DFT results

Zr₃TiTa₄Ge₄ (Amm2) was studied in DFT (PBEsol), where its E_form equals -0.64 eV/atom.

Within r2SCAN+rVV10, ZrTi₂V₂N₅ (I4/mmm) is found to have an E_form of -1.64 eV/atom.

YAuO₂ (P6₃/mmc) was studied in DFT (PBEsol), where its E_form equals -2.31 eV/atom.

Within r2SCAN+D3(BJ), Ca2RuAlO6 (Fm-3m) (remark: not the ground state) is found to have an E_form of -2.61 eV/atom.

Ag2TlAlS4 (I-4) was studied in PBEsol+D3(BJ) (remark: doubtful: it includes the strain energy of another functional's geometry), where its E_form equals -0.47 eV/atom.

Ti6RhCu (I4/mmm) was studied in r2SCAN+SOC (remark: doubtful: it includes the strain energy of another functional's geometry), where its E_form equals -0.26 eV/atom.

Within BEEF-vdW, MnCu₄S₅ (I4̄) (remark: doubtful: it includes the strain energy of another functional's geometry) is found to have an E_form of -0.33 eV/atom.

FeAuSb4 (P21/c) was studied in HSE06 hybrid DFT (remark: doubtful: it includes the strain energy of another functional's geometry), where its E_form equals 0.16 eV/atom.